1. rhombohedral CaSe6Si2Th (R3): rev-vdW-DF2 total magnetic moment per atom 0.00 μ_B/atom
2. hexagonal F6NaNi2 (P63/mcm): r²SCAN+rVV10 total magnetic moment per atom 0.56 μ_B/atom
3. Cu3PSeS3 (Pmn21): HSE06 hybrid DFT total magnetic moment per atom 0.00 μ_B/atom
4. CrSi2-type HfSn2: r2SCAN meta-GGA total magnetic moment per atom 0.00 μ_B/atom
5. orthorhombic PtYZn2 (Pmmn): r2SCAN meta-GGA total magnetic moment per atom 0.00 μ_B/atom
6. monoclinic BiHg2S4Tl (P2/c): r²SCAN+rVV10 total magnetic moment per atom 0.00 μ_B/atom
7. tetragonal CuKMnTe2 (I-4m2): r2SCAN meta-GGA total magnetic moment per atom 0.00 μ_B/atom
8. cubic CCo3Sc (Pm-3m): DFT (PBEsol) total magnetic moment per atom 0.00 μ_B/atom
9. cubic CaF6Sn (Fm-3m): HSE06 hybrid DFT total magnetic moment per atom 0.00 μ_B/atom
10. LiFe2OsO6 (R3): HSE06 hybrid DFT total magnetic moment per atom 0.30 μ_B/atom
11. monoclinic KMnO6Si2 (C2/c): r²SCAN+U total magnetic moment per atom 0.40 μ_B/atom
12. cubic NaPbY (F-43m): r²SCANh total magnetic moment per atom 0.00 μ_B/atom
13. Ta2CN (R-3m): r2SCAN meta-GGA total magnetic moment per atom 0.00 μ_B/atom
14. Ga4B9N9S4 (P3m1): r²SCAN+rVV10 total magnetic moment per atom 0.00 μ_B/atom
15. orthorhombic CCa3O14S3 (C222): r2SCAN meta-GGA total magnetic moment per atom 0.00 μ_B/atom
16. tetragonal AgBrCl2Cs (I4/mmm): HSEsol total magnetic moment per atom 0.00 μ_B/atom